DFT results

Task: estimate the r2SCAN meta-GGA result for tetragonal cesium superoxide [I4/mmm, #139] (+2% biaxial strain parallel to (001)) (remark: doubtful).
Answer: shortest O nearest-neighbour distance 1.328 angstrom and longest center-to-vertex distance in the O coordination polyhedron 1.328 angstrom

Task: estimate the DFT (PBEsol) result for MnCuO2 [C2/m, #12].
Answer: shortest O nearest-neighbour distance 1.820 angstrom and longest center-to-vertex distance in the O coordination polyhedron 1.929 angstrom

Q: What does DFT (PBEsol) give for palladium selenate [C2/c, #15]?
A: The shortest O nearest-neighbour distance is 1.690 angstrom and the longest center-to-vertex distance in the O coordination polyhedron is 1.694 angstrom.

Task: estimate the DFT (PBEsol) result for Zr3Hf3O2 [C2, #5] (remark: doubtful).
Answer: shortest O nearest-neighbour distance 2.215 angstrom

Task: estimate the DFT (PBE) result for scandium aluminate [Cm, #8].
Answer: shortest O nearest-neighbour distance 1.821 angstrom and longest center-to-vertex distance in the O coordination polyhedron 2.173 angstrom

Q: What does r2SCAN meta-GGA give for Zr2SrBaO6 [Pmm2, #25] (+1.5% biaxial (001) strain at constant perpendicular cell length) (remark: doubtful)?
A: The shortest O nearest-neighbour distance is 2.068 angstrom.

Q: What does DFT (PBEsol) give for ferroelectric lithium tantalate (+2.4% biaxial (11-20) strain at constant perpendicular cell length) (remark: doubtful)?
A: The shortest O nearest-neighbour distance is 1.901 angstrom.

Task: estimate the DFT (PBEsol) result for GaAlIn2O6 [Cm, #8].
Answer: shortest O nearest-neighbour distance 1.766 angstrom and longest center-to-vertex distance in the O coordination polyhedron 1.870 angstrom

Q: What does DFT (PBE) give for ZrOHCl [Pmm2, #25] (-0.8% biaxial strain parallel to (001)) (remark: doubtful)?
A: The shortest O nearest-neighbour distance is 0.991 angstrom and the longest center-to-vertex distance in the O coordination polyhedron is 0.991 angstrom.

Q: What does DFT (PBE) give for SnRuSr2O6 [C2/m, #12]?
A: The shortest O nearest-neighbour distance is 2.015 angstrom and the longest center-to-vertex distance in the O coordination polyhedron is 2.094 angstrom.

Task: estimate the DFT (PBEsol) result for ScCu2InO4 [P2/m].
Answer: shortest O nearest-neighbour distance 1.817 angstrom and longest center-to-vertex distance in the O coordination polyhedron 1.824 angstrom

Q: What does r2SCAN meta-GGA give for TiMo2HfO8 [P2/m, #10]?
A: The shortest O nearest-neighbour distance is 1.973 angstrom and the longest center-to-vertex distance in the O coordination polyhedron is 2.094 angstrom.

Q: What does DFT (PBEsol) give for a 2D form of HAlO2 (remark: doubtful)?
A: The shortest O nearest-neighbour distance is 0.975 angstrom.

Q: What does DFT (PBEsol) give for nickel tungstate [P2/c, #13]?
A: The shortest O nearest-neighbour distance is 1.823 angstrom and the longest center-to-vertex distance in the O coordination polyhedron is 2.097 angstrom.

Q: What does DFT (PBE) give for SnGe3O8 [C2/m, #12]?
A: The shortest O nearest-neighbour distance is 1.896 angstrom and the longest center-to-vertex distance in the O coordination polyhedron is 2.080 angstrom.

Q: What does r2SCAN meta-GGA give for tetragonal BaTiO3 [P4mm] (+2% uniaxial strain along [100]) (remark: doubtful)?
A: The shortest O nearest-neighbour distance is 1.825 angstrom.

Task: estimate the r2SCAN meta-GGA result for CsLuC2O6 [C2/c].
Answer: shortest O nearest-neighbour distance 1.286 angstrom and longest center-to-vertex distance in the O coordination polyhedron 1.290 angstrom

Task: estimate the DFT (PBE) result for TiO2(B) [C2/m].
Answer: shortest O nearest-neighbour distance 1.777 angstrom and longest center-to-vertex distance in the O coordination polyhedron 2.161 angstrom

Task: estimate the DFT (PBE) result for Mg5ZnO6 [C2/m].
Answer: shortest O nearest-neighbour distance 2.106 angstrom and longest center-to-vertex distance in the O coordination polyhedron 2.165 angstrom

Q: What does DFT (PBEsol) give for β-yttrium disilicate [C2/m, #12]?
A: The shortest O nearest-neighbour distance is 1.633 angstrom and the longest center-to-vertex distance in the O coordination polyhedron is 1.642 angstrom.

Task: estimate the DFT (PBEsol) result for SnWO5 [Pmc21] (+1% biaxial strain in the (100) plane) (remark: doubtful).
Answer: shortest O nearest-neighbour distance 1.750 angstrom

Q: What does DFT (PBE) give for TiSi2O6 [C2, #5]?
A: The shortest O nearest-neighbour distance is 1.632 angstrom and the longest center-to-vertex distance in the O coordination polyhedron is 1.818 angstrom.

Task: estimate the r²SCAN+D3(BJ) result for silver nitrite [Imm2, #44] (+2.4% strain along the [100] axis, no transverse cell relaxation) (remark: doubtful).
Answer: shortest O nearest-neighbour distance 1.251 angstrom and longest center-to-vertex distance in the O coordination polyhedron 1.251 angstrom

Task: estimate the DFT (PBEsol) result for Ti2WNbO8 [P2/m, #10].
Answer: shortest O nearest-neighbour distance 1.944 angstrom and longest center-to-vertex distance in the O coordination polyhedron 2.034 angstrom

Task: estimate the DFT (PBEsol) result for germanium dioxide [C2/c, #15].
Answer: shortest O nearest-neighbour distance 1.722 angstrom and longest center-to-vertex distance in the O coordination polyhedron 1.758 angstrom

Q: What does DFT (PBEsol) give for monoclinic HfO2 [P21/c]?
A: The shortest O nearest-neighbour distance is 2.041 angstrom and the longest center-to-vertex distance in the O coordination polyhedron is 2.229 angstrom.

Q: What does DFT (PBE) give for monoclinic ZrO2 [P21/c]?
A: The shortest O nearest-neighbour distance is 2.052 angstrom and the longest center-to-vertex distance in the O coordination polyhedron is 2.293 angstrom.

Task: estimate the DFT (PBE) result for B2HfO5 [P2_1/c, #14].
Answer: shortest O nearest-neighbour distance 1.429 angstrom and longest center-to-vertex distance in the O coordination polyhedron 1.539 angstrom

Q: What does DFT (PBE) give for Zn7MgO8 [Pm, #6]?
A: The shortest O nearest-neighbour distance is 1.981 angstrom and the longest center-to-vertex distance in the O coordination polyhedron is 2.012 angstrom.

Task: estimate the rev-vdW-DF2 result for Ni3GeO4 [Cm, #8].
Answer: shortest O nearest-neighbour distance 1.959 angstrom and longest center-to-vertex distance in the O coordination polyhedron 2.338 angstrom

Task: estimate the DFT (PBE) result for ZnCdSn4O6 [Cm].
Answer: shortest O nearest-neighbour distance 2.101 angstrom and longest center-to-vertex distance in the O coordination polyhedron 2.337 angstrom

Task: estimate the DFT (PBE) result for HfTiO4 [Pc].
Answer: shortest O nearest-neighbour distance 1.844 angstrom and longest center-to-vertex distance in the O coordination polyhedron 2.181 angstrom